DFT results

At the r2SCAN level, the v_P defect in cubic indium monophosphide (F4̄3m, #216) (charge +1) (remark: the vacancy's electrons may be shared out unevenly) shows a mean QTAIM charge q(In) of 2 atoms 2.1 Å from the centre of the defect of 0.55 e, a Bader charge on a single In atom at 2.8 Å from the defect centre of 0.73 e, a Bader charge on a single In atom at 2.9 Å from the defect centre of 0.74 e, a mean QTAIM charge q(P) of 2 atoms 4.0 Å from the centre of the defect of -0.80 e, a mean QTAIM charge q(P) of 4 atoms 4.1 Å from the centre of the defect of -0.81 e and a mean QTAIM charge q(P) of 6 atoms 4.2 Å from the centre of the defect of -0.81 e.
According to r²SCAN on r²SCAN+rVV10 geometries, an In atom (in ClIn; bonded to Cl, and to 3 Rh of the surface) of reacted InCl3 (split into ClIn (on Rh) and 2 × Cl (on Rh)) on clean (111) surface of rhodium (coverage 1.01 per nm²) (remark: other products may be lower) has an In Bader charge (ground state) of 0.94 e, a q_Bader(In) with the core hole (hole charge included) of 0.97 e and an increase in the adsorbate's Bader electron population with the core hole (an overestimate of the charge transfer) of 0.96.
According to rev-vdW-DF2, one In atom on a free-standing 1H-TaS₂ monolayer with a top-bottom S vacancy pair at the closest possible separation (where it lands) has a net Bader charge of In of 0.53 e, a Hirshfeld magnetic moment of In of 0.17 μB, a net spin moment of 1.68 μB and a shortest In–Ta distance d_min of 3.42 angstrom.
According to r²SCAN on r²SCAN+rVV10 geometries, an In atom (bonded to 3 C, and to F of the surface) of intact adsorbed InMe3 on am-Al₂O₃ with a surface F concentration of 7.2 at./nm² (coverage 0.90 per nm²) (remark: one small patch, and a learned potential made the glass; the surface is metastable, as it has a lower form; at best metastable, as a reacted form is lower; a bond of the surface opens) has an In Bader charge (ground state) of 1.34 e, a q_Bader(In) with the core hole (hole charge included) of 1.73 e and an increase in the adsorbate's Bader electron population with the core hole (an overestimate of the charge transfer) of 0.10.